Computed values

formula; system; functional; remark; stable charge with the Fermi level at the VBM of monoclinic HfO2 [e]; stable charge with the Fermi level at the CBM of monoclinic HfO2 [e]
V_O–2H complex near the interface of m-HfO₂(001) on a-SiO₂; 0.5 Å into the monoclinic HfO2 from interface 2; HSE06; "one site in one model; shallow levels aren't counted; the passivant doesn't stay bonded at the defect; a nearby site is lower; a lower state of another sort isn't counted; includes a wider rearrangement of the stack"; 4; 0.00